[SevenNet-0 (machine-learned potential)] BeZn3S4 (P-43m, no. 215): Hill shear modulus = 34.97 GPa, Young's modulus E in the Hill approximation = 90.87 GPa, elastic stiffness c11 = 106.7 GPa, elastic stiffness c12 = 59.87 GPa, elastic stiffness c44 = 45.78 GPa, highest Γ-point phonon frequency of the simulation cell = 492.4 cm^-1